Crystal & Symmetry & System & Method & Result & measured \\
\hline
GaSb & - & Se_{Sb} defect, 1 out of 16 & GGA-PBEsol & lattice constant a 6.112 Å; mean distance from the doped site to its 4 nearest neighbours 2.606 Å; change in volume per atom -0.047 % & - \\
MgZn2O3 & Imm2 & - & GGA-PBE & lattice constant a 3.278 Å; lattice constant b 9.799 Å; lattice constant c 4.599 Å; density 4.566 g/cm³; mean distance to the nearest neighbour 1.991 Å; shortest distance between two atoms 1.980 Å & - \\
trirutile MgSb2O6 & - & - & r²SCAN & lattice constant a 4.664 Å; lattice constant c 9.261 Å; density 5.998 g/cm³; mean distance to the nearest neighbour 1.991 Å; shortest distance between two atoms 1.981 Å & a = 4.63, c = 9.21 Å (trirutile), density 5.7 g/cm³ (bystromite) \\
TiTaAlC & P-3m1 & Nb_{Ti} defect, 25% Nb doping & GGA-PBEsol & lattice constant a 3.054 Å; lattice constant c 13.82 Å; mean distance from the doped site to its 3 nearest neighbours 2.175 Å; change in volume per atom 0.321 % & - \\
SnGeSeTe & R3m & S substituting for Te, 1 in 7 & GGA-PBEsol & lattice constant a 4.138 Å; lattice constant c 21.27 Å; mean distance from the doped site to its 3 nearest neighbours 2.518 Å; change in volume per atom -1.662 % & - \\
rock-salt SnSe & Fm-3m & Ag_{Sn} defect, 1 out of 16 & GGA-PBE & lattice constant a 6.013 Å; mean distance from the doped site to its 6 nearest neighbours 2.959 Å; change in volume per atom -1.025 % & - \\
BiSbBr6 & R3 & - & PBE+D3(BJ) & lattice constant a 7.070 Å; lattice constant c 19.10 Å; density 4.881 g/cm³; mean distance to the nearest neighbour 2.833 Å; mean spacing of the layers 6.366 Å & - \\
MoPb2 & P3_112 & In_{Pb} defect, 1 out of 18 & GGA-PBEsol & lattice constant a 5.418 Å; lattice constant c 7.556 Å; mean distance from the doped site to its 14 nearest neighbours 3.230 Å; change in volume per atom -0.886 % & - \\
Pt2AgZn & Pmmm & +1% (100) epitaxial strain, {100} in tetragonal indexing & GGA-PBEsol & lattice constant a 2.796 Å; lattice constant b 3.705 Å; lattice constant c 5.815 Å & - \\
ordered AlP0.75As0.25 & Amm2 & Sn_{P} defect (site 2 of 2), 1 out of 18 & r²SCAN & lattice constant a 3.938 Å; lattice constant b 7.802 Å; lattice constant c 11.17 Å; mean distance from the doped site to its 4 nearest neighbours 2.611 Å; change in volume per atom 1.620 % & - \\
Mg2Br3I & P3m1 & Cu substituting for Mg (next to 6 Br), 1 in 8 & PBE+D3(BJ) & lattice constant a 3.873 Å; lattice constant c 12.76 Å; mean distance from the doped site to its 6 nearest neighbours 2.646 Å; change in volume per atom -1.926 % & - \\
Mo6PtAl & Pm-3 & - & GGA-PBE & lattice constant a 4.988 Å & - \\
RuPd2NiGe2 & P-4m2 & Au substituting for Pd, 1 in 8 & GGA-PBEsol & lattice constant a 3.663 Å; lattice constant c 6.382 Å; mean distance from the doped site to its 13 nearest neighbours 2.909 Å; change in volume per atom 1.079 % & - \\
Li5TaO5 & C2/m & Hf_{Ta} defect, 1 out of 6 & GGA-PBEsol & lattice constant a 9.707 Å; lattice constant b 4.014 Å; lattice constant c 5.798 Å; mean distance from the doped site to its 6 nearest neighbours 2.056 Å; change in volume per atom 0.768 % & - \\
Li2MgMn3O8 & R-3m & - & GGA-PBE & lattice constant a 5.769 Å; lattice constant c 14.66 Å & - \\
AlB2N3 & Imm2 & - & GGA-PBE & lattice constant a 2.734 Å; lattice constant b 8.213 Å; lattice constant c 3.935 Å & - \\
NbWS4 & P-6m2 & Cr_{Nb} defect, 1 out of 4 & PBE+D3(BJ) & lattice constant a 3.197 Å; lattice constant c 11.95 Å; mean distance from the doped site to its 6 nearest neighbours 2.344 Å; change in volume per atom -1.922 % & - \\
BN & - & two-dimensional crystal & DFT-LDA & lattice constant a 2.487 Å; height between the outermost atoms 0.000 Å & - \\
ordered K0.5Na0.5I & R-3m & - & GGA-PBEsol & lattice constant a 4.719 Å; lattice constant c 23.43 Å & - \\
PbCdTe2 & R-3m & - & GGA-PBE & lattice constant a 4.495 Å; lattice constant c 21.91 Å; density 7.467 g/cm³; mean distance to the nearest neighbour 3.130 Å; shortest distance between two atoms 3.084 Å & - \\
SiC & Pmm2 & +2.4% biaxial strain in the (010) plane & GGA-PBE & lattice constant a 2.970 Å; lattice constant b 6.683 Å; lattice constant c 4.484 Å & - \\
HfTa2C3 & P-3m1 & - & GGA-PBEsol & lattice constant a 3.178 Å; lattice constant c 7.777 Å; density 14.08 g/cm³; mean distance to the nearest neighbour 2.238 Å; shortest distance between two atoms 2.227 Å & - \\
Cd2Sn2GeO8 & P-1 & Sb_{Sn} defect, 1 out of 4 & r²SCAN & lattice constant a 3.139 Å; lattice constant b 7.368 Å; lattice constant c 8.229 Å; mean distance from the doped site to its 6 nearest neighbours 2.024 Å; change in volume per atom 1.354 % & - \\
ordered Na0.5Li0.5C & Imm2 & Be_{Li} defect, 1 out of 8 & GGA-PBE & lattice constant a 4.176 Å; lattice constant b 4.976 Å; lattice constant c 6.087 Å; mean distance from the doped site to its 2 nearest neighbours 1.673 Å; change in volume per atom 2.031 % & - \\